DFT results

DFT-r2SCAN gives L12 TaIr3 (Pm-3m) (at 300 K) (remark: metallic, and in good metals electrons carry most of the heat; the lattice part leaves out scattering by electrons, so may be too high) an electronic thermal conductivity from the Wiedemann–Franz law at 300 K of 94 W/(m K), a lattice heat conductivity of 43 W/(m K), an isotopically pure κph of 44 W/(m K), a phonon thermal conductivity for a grain size of 100 nm of 25 W/(m K), a lattice thermal diffusivity of 16 mm²/s, a constant-volume volumetric heat capacity ρc_v of 2.68 MJ/(m³ K) and a Cv-weighted anharmonic phonon linewidth as % of frequency of 0.18. DFT-r2SCAN predicts that orthorhombic TaPt3 (Pmmn) (at 300 K) (remark: metallic, and in good metals electrons carry most of the heat; the lattice part leaves out scattering by electrons, so may be too high) has an electronic thermal conductivity from the Wiedemann–Franz law at 300 K of 22 W/(m K), a lattice heat conductivity of 6.2 W/(m K), an isotopically pure κph of 6.3 W/(m K), a phonon thermal conductivity for a grain size of 100 nm of 4.9 W/(m K), a lattice thermal diffusivity of 2.4 mm²/s, a constant-volume volumetric heat capacity ρc_v of 2.58 MJ/(m³ K) and a Cv-weighted anharmonic phonon linewidth as % of frequency of 1.0. DFT-r2SCAN gives trigonal dimolybdenum carbide (P-31m) (at 300 K) (remark: metallic, and in good metals electrons carry most of the heat; the lattice part leaves out scattering by electrons, so may be too high) an electronic thermal conductivity from the Wiedemann–Franz law at 300 K of 15 W/(m K), a lattice heat conductivity of 17 W/(m K), an isotopically pure κph of 24 W/(m K), a phonon thermal conductivity for a grain size of 100 nm of 9.9 W/(m K), a lattice thermal diffusivity of 6.4 mm²/s, a constant-volume volumetric heat capacity ρc_v of 2.63 MJ/(m³ K) and a Cv-weighted anharmonic phonon linewidth as % of frequency of 0.19. Experimentally, Mo2C (phase not stated) has a thermal conductivity of 31.8 W/(m K) (298 K). DFT-r2SCAN predicts that A15 V3Ir (Pm-3n) (at 300 K) (remark: metallic, and in good metals electrons carry most of the heat; the lattice part leaves out scattering by electrons, so may be too high) has an electronic thermal conductivity from the Wiedemann–Franz law at 300 K of 44 W/(m K), a lattice heat conductivity of 44 W/(m K), an isotopically pure κph of 44 W/(m K), a phonon thermal conductivity for a grain size of 100 nm of 23 W/(m K), a lattice thermal diffusivity of 16 mm²/s, a constant-volume volumetric heat capacity ρc_v of 2.79 MJ/(m³ K) and a Cv-weighted anharmonic phonon linewidth as % of frequency of 0.16. DFT-r2SCAN gives orthorhombic Ru5Si3 (Pbam) (at 300 K) (remark: metallic, and in good metals electrons carry most of the heat; the lattice part leaves out scattering by electrons, so may be too high) an electronic thermal conductivity from the Wiedemann–Franz law at 300 K of 9.7 W/(m K), a lattice heat conductivity of 3.7 W/(m K), an isotopically pure κph of 3.8 W/(m K), a phonon thermal conductivity for a grain size of 100 nm of 2.7 W/(m K), a lattice thermal diffusivity of 1.3 mm²/s, a constant-volume volumetric heat capacity ρc_v of 2.89 MJ/(m³ K) and a Cv-weighted anharmonic phonon linewidth as % of frequency of 3.0. DFT-r2SCAN gives orthorhombic PdSn (at 300 K) (remark: metallic, and in good metals electrons carry most of the heat; the lattice part leaves out scattering by electrons, so may be too high) an electronic thermal conductivity from the Wiedemann–Franz law at 300 K of 61 W/(m K), a lattice heat conductivity of 3.1 W/(m K), an isotopically pure κph of 3.1 W/(m K), a phonon thermal conductivity for a grain size of 100 nm of 2.4 W/(m K), a lattice thermal diffusivity of 1.5 mm²/s, a constant-volume volumetric heat capacity ρc_v of 2.06 MJ/(m³ K) and a Cv-weighted anharmonic phonon linewidth as % of frequency of 2.0. DFT-r2SCAN predicts that niobium gallium carbide MAX phase (at 300 K) (remark: metallic, and in good metals electrons carry most of the heat; the lattice part leaves out scattering by electrons, so may be too high) has an electronic thermal conductivity from the Wiedemann–Franz law at 300 K of 31 W/(m K), a lattice heat conductivity of 16 W/(m K), an isotopically pure κph of 17 W/(m K), a phonon thermal conductivity for a grain size of 100 nm of 9.3 W/(m K), a lattice thermal diffusivity of 6.9 mm²/s, a constant-volume volumetric heat capacity ρc_v of 2.37 MJ/(m³ K) and a Cv-weighted anharmonic phonon linewidth as % of frequency of 0.72. DFT-r2SCAN predicts that orthorhombic V3B4 (Immm) (at 300 K) (remark: metallic, and in good metals electrons carry most of the heat; the lattice part leaves out scattering by electrons, so may be too high) has an electronic thermal conductivity from the Wiedemann–Franz law at 300 K of 72 W/(m K), a lattice heat conductivity of 110 W/(m K), an isotopically pure κph of 110 W/(m K), a phonon thermal conductivity for a grain size of 100 nm of 33 W/(m K), a lattice thermal diffusivity of 35 mm²/s, a constant-volume volumetric heat capacity ρc_v of 3.09 MJ/(m³ K) and a Cv-weighted anharmonic phonon linewidth as % of frequency of 0.42. DFT-r2SCAN predicts that monoclinic Hf2Te (C2/m) (at 300 K) (remark: metallic, and in good metals electrons carry most of the heat; the lattice part leaves out scattering by electrons, so may be too high) has an electronic thermal conductivity from the Wiedemann–Franz law at 300 K of 6.3 W/(m K), a lattice thermal conductivity along the a axis within a single 100 nm grain of 1.7 W/(m K), a lattice thermal conductivity along the b axis within a single 100 nm grain of 2.9 W/(m K) and a grain-interior phonon thermal conductivity parallel to c at 100 nm grain size of 2.0 W/(m K). DFT-r2SCAN predicts that MnP-type nickel germanide (at 300 K) (remark: metallic, and in good metals electrons carry most of the heat; the lattice part leaves out scattering by electrons, so may be too high) has an electronic thermal conductivity from the Wiedemann–Franz law at 300 K of 67 W/(m K), a κL,a of 8.4 W/(m K), a κ_lat (b axis) of 6.3 W/(m K) and a κL,c of 6.5 W/(m K). DFT-r2SCAN predicts that CoPt3 (Pm-3m) (at 300 K) (remark: metallic, and in good metals electrons carry most of the heat; the lattice part leaves out scattering by electrons, so may be too high) has a PBEsol Wiedemann-Franz electronic thermal conductivity κel at 300 K of 95 W/(m K), a lattice heat conductivity of 5.7 W/(m K), an isotopically pure κph of 5.8 W/(m K), a phonon thermal conductivity for a grain size of 100 nm of 4.1 W/(m K), a lattice thermal diffusivity of 2.1 mm²/s, a constant-volume volumetric heat capacity ρc_v of 2.75 MJ/(m³ K) and a Cv-weighted anharmonic phonon linewidth as % of frequency of 1.7. DFT-r2SCAN predicts that MnP-type palladium monosilicide (Pnma) (at 300 K) (remark: metallic, and in good metals electrons carry most of the heat; the lattice part leaves out scattering by electrons, so may be too high) has an electronic thermal conductivity from the Wiedemann–Franz law at 300 K of 49 W/(m K), a lattice heat conductivity of 6.7 W/(m K), an isotopically pure κph of 6.8 W/(m K), a phonon thermal conductivity for a grain size of 100 nm of 4.4 W/(m K), a lattice thermal diffusivity of 2.6 mm²/s, a constant-volume volumetric heat capacity ρc_v of 2.55 MJ/(m³ K) and a Cv-weighted anharmonic phonon linewidth as % of frequency of 1.6.